Fe(OH)F2 (I41/amd)
functional: r2SCAN+U
largest atomic moment: 4.07 μB
magnetisation: 0.00 T
lead of parallel spins over the best other order: -95 meV per magnetic atom

LuInTe2 (P63/mmc)
functional: r2SCAN+rVV10
density: 7.03 g/cm³
energy above competing phases: 29 meV/atom
cohesive energy: 4.11 eV/atom
states at Fermi level: 0.02 per eV per atom

Mn6Sn2B (P-3m1)
functional: r2SCAN
largest atomic moment: 3.14 μB
magnetisation: 0.00 T
size of the spin polarisation at Fermi level: 0.0 %
lead of parallel spins over the best other order: -26 meV per magnetic atom

LaAuGe (P-6m2), no spin
functional: r2SCAN
bulk modulus: 87 GPa

NbV4C4 (I4/m)
functional: PBEsol
energy of formation: -0.57 eV/atom

Mg2InO2(BO3) (Cmc21)
functional: r2SCAN
shear modulus: 65 GPa
Young's modulus: 172 GPa

aluminum orthovanadate (AlVO4) (Fd-3m)
functional: a learned potential, on a structure that the potential relaxed and DFT didn't
volume by a learned potential, on a structure that it relaxed and DFT didn't: 10.87 Å³ per atom
formation energy by a learned potential, on a structure that it relaxed and DFT didn't: -2.645 eV per atom
energy above rivals by a learned potential, on a structure that it relaxed and DFT didn't: 170 meV per atom

Ni6Fe3Si3O16 (Pmm2)
functional: r2SCAN
density: 5.26 g/cm³
energy above competing phases: 35 meV/atom
cohesive energy: 5.48 eV/atom

NdTl (Pm-3m)
functional: r2SCAN
remark: 4f moments left out
net moment: 0.00 μB/atom

HfGeO4 (I41/a)
functional: HSE06
energy of formation: -2.68 eV/atom

CoMn2ReO6 (P-1)
functional: r2SCAN+U
density: 6.45 g/cm³
energy above competing phases: 43 meV/atom

KDy(CO3)2 (C2/c)
functional: PBE0
remark: 4f levels left out
calculated band gap: 6.97 eV

Li2CuF4 (Cmce)
functional: r2SCAN
calculated least direct gap: 1.18 eV

Sr2CuUO6 (P4/mmm)
functional: HSE06
band gap by HSE06: 2.71 eV

NbBe12 (I4/mmm)
functional: r2SCAN
density: 2.97 g/cm³
energy above competing phases: -6 meV/atom
cohesive energy: 4.16 eV/atom
states at Fermi level: 0.19 per eV per atom
experiment: density = 2.91 g/cm³ (tetragonal, X-ray density)

NaH3F4 (P6322)
functional: HSE06
calculated least direct gap: 9.58 eV